β-silicon nitride (P63/m), Hf replacing Si (HfSi), charge 0, atom: N with 2 Si at 1.71 Å and 1 Hf at 2.00 Å, 2.0 Å from the defect by HSE06 ΔSCF on r2SCAN geometries (remark: such values missed their lab check) => N 1s binding energy shift with respect to the corresponding site in the pristine bulk -0.55 eV, N 1s core-level shift with respect to the site-averaged pristine bulk value -0.45 eV
the reaction Ta(C2H5)I4* + H* → TaI4* + C2H6* on Al-terminated Al3Ta(110) by optB88-vdW//rev-vdW-DF2 (remark: the same calculation in rev-vdW-DF2 missed its lab check) => ETS − EIS, with the reactants adsorbed separately as the initial state 0.72 eV
AlN (wurtzite), Zn content 8.33% and Hf content 8.33% of cation sites, stress-free, one quasi-random Al40Zn4Hf4N48 cell by r2SCAN meta-GGA (remark: not checked against measurements) => a-axis lattice parameter 3.166 angstrom, c 5.016 angstrom
α-cristobalite SiO2(101) surface with 4.9 single silanol groups per nm², Zr atom (in C9H17N2O3Zr; bonded to 2 N and 5 C, and to O of the surface) of the adsorbed product of the step O-Zr(C5H5)(NMe2)2* + O3 → O-Zr(C5H5)(NMe2)(NMeCH2-OOOH)* (earlier: ZrCp(NMe2)3 binds at O-H and loses NMe2 as HNMe2), coverage 0.61 per nm² by r2SCAN ΔSCF on r2SCAN+rVV10 geometries (remark: its lab check passed, but had no case like this; its calibration, in a metal, may not carry over; the product may have lower forms; less sure for a transition metal in a compound) => Zr 3d5/2 binding energy (referenced to the vacuum level of the adsorbate-free surface, calibrated to one measured line) 186.81 eV
Ce:Hf0.25Zr0.75O2 in the antipolar Pbca phase, 3.12 cation% Ce, stress-free, one quasi-random Zr24Hf7CeO64 cell by r2SCAN+rVV10 => mean qB(Ce) 2.41 e, mean qB(Zr) 2.69 e, mean qB(Hf) 2.73 e, mean qB(O) -1.35 e
F/InP(110) with 5.4 F atoms nm⁻² adsorbed on the originally clean surface, removal of one surface atom as PF3(g), 1.47 nm² cell by r2SCAN+rVV10 (remark: not checked against measurements; a rebuilt layer, which a real surface needn't reach; an upper bound) => ΔE_removal at the most favorable site found, with any ligands drawn from the surface 3.26 eV
Si(001) channel with La-doped HfO2/SiO2 as gate dielectric, O atom (bonded to 2 Si at 1.65 to 1.66 Å with an angle of 140°; 1.7 Å from the defect's centre; at the Si/SiO2 interface at the channel's lower face) at a Si dangling bond (backed by two Si and one O) (charge 0; spin moment 1 μB; 0.4 Å into the Si from the Si/SiO2 interface at the channel's lower face) in a stack by PBEsol ΔSCF on HSE06 geometries (remark: atoms' shifts narrowly missed their lab check; one small model of the interface; the mean of any spin-split line) => O 1s core-level shift relative to the same atom in the defect-free structure -0.09 eV
amorphous In-Ga-Zn oxide (In:Ga:Zn = 5:1:3), Ga atom (bonded to 4 O at 1.84 to 1.87 Å), defect-free, quenched sample 4 by HSE06 on r2SCAN geometries (remark: such values missed their lab check; a learned potential made the glass) => ⁷¹Ga quadrupole coupling C_Q (eQV_zz/h) -11.1 MHz